First-principles data

NiMnF6 [R-3, no. 148] by r2SCAN+U (remark: without LO-TO splitting) -> highest-frequency Γ mode without LO–TO splitting 616 cm-1
ZnTi(SO4)3 [R3c, no. 161] by r²SCAN (remark: without LO-TO splitting) -> highest-frequency Γ mode without LO–TO splitting 1344 cm-1
AgAlTeSe [I2_12_12_1, no. 24] by r2SCAN+rVV10 (remark: without LO-TO splitting) -> highest-frequency Γ mode without LO–TO splitting 351 cm-1
La3MoO7 [P2_12_12_1, no. 19] by r2SCAN+U (remark: without LO-TO splitting) -> highest-frequency Γ mode without LO–TO splitting 780 cm-1
Mn4SnO8 [C2/m, no. 12] by r2SCAN+U (remark: without LO-TO splitting) -> highest-frequency Γ mode without LO–TO splitting 674 cm-1
ZnMnCr2O6 [R3, no. 146] by r2SCAN+U (remark: without LO-TO splitting) -> highest-frequency Γ mode without LO–TO splitting 650 cm-1
Ba4MnSb3O12 [Im-3m, no. 229] by r2SCAN+U (remark: without LO-TO splitting) -> highest-frequency Γ mode without LO–TO splitting 616 cm-1
Sr2Ga2O5 [Pbca] by r²SCAN (remark: without LO-TO splitting) -> highest-frequency Γ mode without LO–TO splitting 753 cm-1